Computed values

According to HSE, selenium replacing arsenic (SeAs) in ordered LaAs0.5Sb0.5 in #166 (substitution level 1/7) (remark: doubtful: it includes the strain energy of another functional's geometry) has a ΔE_sub of -1.26 eV.
According to PBEsol+DMFT, a neutral missing oxygen atom (Va_O) (next to 3 V) in SrV2O5 in #11 (supercell of 32 atoms) has a highest long-lived on-site d-electron moment in the paramagnetic (PM) phase of 1.182 μ_B and a max. d-shell μ_inst of 1.793 μ_B.